diamond (carbon), sodium at a substitutional site (Na_C), charge -1, spin 1, about C2v symmetry, nucleus: C with 4 C at 1.52 to 1.55 Å, 2.24 Å from the atom with the most spin, mean of 2 alike by hybrid DFT (HSE06) -> principal ¹³C hyperfine value (smallest in size) 19.5 MHz, principal ¹³C hyperfine value (middle in size) 19.7 MHz, principal ¹³C hyperfine value (largest in size) 27.0 MHz, core-polarization part of the isotropic ¹³C hyperfine coupling -2.01 MHz
4H-silicon carbide, ruthenium replacing silicon (Ru_Si), 4H polytype, charge -1, spin 1/2, on the hexagonal site of Si, about Cs symmetry, nucleus: C with 3 Si at 1.83 Å and 1 Ru at 2.07 Å, 2.07 Å from the atom with the most spin by hybrid DFT (HSE06) -> principal ¹³C hyperfine value (smallest in size) 9.81 MHz, principal ¹³C hyperfine value (middle in size) 9.92 MHz, principal ¹³C hyperfine value (largest in size) 28.8 MHz, core-polarization part of the isotropic ¹³C hyperfine coupling -5.83 MHz